orthorhombic VSe<sub>5</sub> [Cmcm] was studied in r²SCAN+rVV10, where its log moment slope with log volume equals 0.56 and its hydrostatic bulk modulus equals 25.8 GPa.

Within DFT (r2SCAN), rhombohedral CaCo<sub>12</sub>B<sub>6</sub> [R-3m] is found to have a log moment slope with log volume of 1.60 and a hydrostatic bulk modulus of 203 GPa.